DFT results

- RbBrF₂ in R-3m, No. 166: r²SCAN+D3(BJ) energy of formation -1.96 eV/atom
- BaGaAlTe₄ in P4/nbm, No. 125: rev-vdW-DF2 (remark: doubtful: it includes the strain energy of another functional's geometry) energy of formation -0.84 eV/atom
- MoSSe in Pnnm, No. 58: DFT-LDA (remark: doubtful: it includes the strain energy of another functional's geometry) energy of formation -0.91 eV/atom
- Ta₂Ti₃Nb₄ in Fmmm, No. 69: PET-MAD-S 1.6 (machine-learned potential) energy of formation 0.05 eV/atom
- La4MgIn3 in R-3m: vdW-DF-cx (remark: doubtful: it includes the strain energy of another functional's geometry) energy of formation -0.43 eV/atom
- ordered Rb₀.₅Li₀.₅HBr₂ in I222, No. 23: DFT (PBEsol) energy of formation -1.10 eV/atom
- Li₄BaBiSb in P2/m, No. 10: PET-OMAD-S+D3(BJ) (machine-learned potential) energy of formation -0.78 eV/atom
- ordered Sr₀.₅Ca₁.₅Ge in Pmc2₁, No. 26: r²SCAN+D3(BJ)-ATM energy of formation -0.75 eV/atom
- In₂AlAs₃ in P-3m1, No. 164: DFT (PBEsol) energy of formation -0.11 eV/atom
- ordered NaLuSe₁.₂₅S₀.₇₅ in Cm, No. 8: PET-OMAD-S (machine-learned potential) energy of formation -1.59 eV/atom
- UWB₄ in Cmmm, No. 65: MS0 (remark: doubtful: it includes the strain energy of another functional's geometry) energy of formation -0.37 eV/atom
- Pd₃AuCu in C2/c, No. 15: r2SCAN meta-GGA energy of formation -0.09 eV/atom
- ordered W₀.₆Mo₀.₄SSe in Cm, No. 8: HSE06+D3(BJ) (remark: doubtful: it includes the strain energy of another functional's geometry) energy of formation -0.84 eV/atom
- Ta₂W₃C₅ in P-6m2, No. 187: r2SCAN meta-GGA energy of formation -0.25 eV/atom
- TiMoCu in P4/nmm: OFR2 (remark: doubtful: it includes the strain energy of another functional's geometry) energy of formation -0.17 eV/atom
- V3GaC in Cmcm: SevenNet-l3i5 (machine-learned potential) energy of formation -0.44 eV/atom